Computed values

Within HSE, a (001)-oriented CaMgS$_{2}$ surface (space group Cmcm) (13.7-Å-thick slab) is found to have a conduction band minimum below the vacuum level of 1.63 eV.
Al$_{6}$CoNb$_{4}$Pt (space group P$\bar{3}$m1) was studied in MACE-MPA-0 (machine-learned potential), where its cell volume per atom equals 15.5 Å³ per atom.
Within mBEEF, Pd2Cu2Sn (space group C2/m) is found to have an electronic DOS in a window of about ±0.2 eV centered on the Fermi energy of 0.370 states/eV per atom.
Within HISS, Sc6Ge2PTe3 (space group C2/m) is found to have a calculated bandgap energy of 0.00 eV.
Within MEAM (force field), a (110)-oriented Ni$_{8}$Pt surface (space group I4/mmm) (10.6-Å-thick slab) is found to have a surface energy γ of 1.79 J m-2.
Within r²SCAN, C40 tungsten disilicide is found to have an a-axis lattice constant of 4.580 Å and a c of 6.614 Å. Measurements on it find a = 4.614, c = 6.414 Å (CrSi2 type, hexagonal, 300 K).
Within BEEF-vdW, a neutral Zn-on-La antisite (next to 4 Si and 3 Zn) in La2ZnSi (space group P21/m) (32-atom cell) is found to have an electronic DOS in a window of about ±0.4 eV centered on the Fermi energy of 0.963 states/eV per atom.
CoGaNbRh (space group F$\bar{4}$3m) was studied in GGA-PBEsol, where its formation energy from the elements equals -0.41 eV atom⁻¹.
Within r2SCAN+D3(BJ), a (110)-oriented LiO$_{6}$Si$_{2}$V clinopyroxene surface (space group C2/c) (12.5-Å-thick slab) is found to have a conduction band minimum below the vacuum level of 4.50 eV.
Lead substituting for scandium (Pb$_\text{Sc}$) in In$_{2}$N$_{4}$ScY (space group P2/m) (site fraction 1/4) was studied in HSE (remark: doubtful: a missing or small moment may come from starting with too little spin, or none), where its calculated largest gap near E$_{F}$ equals 1.407 eV, its calculated HOMO-LUMO energy gap ΔE$_{HL}$ equals 0.000 eV, its M$_{tot}$ per cell equals 0.000 μB and its max. atomic spin moment m$_{s}$ equals 0.000 μB.
a (100)-oriented Br$_{5}$Na$_{3}$Tl$_{2}$ surface (space group C2/m) (18.9-Å-thick slab) was studied in mBEEF, where its conduction band minimum below the vacuum level equals 2.86 eV.
Ag substituting for Cu in Y2Rh3Cu (space group R-3m) (1 in 4) was studied in r²SCAN, where its a-axis lattice constant equals 5.410 Å, its c equals 12.41 Å, its average of the 6 shortest interatomic distances from the doping site equals 2.666 Å and its ΔV$_{atom}$/V$_{atom}$ equals 1.591 %.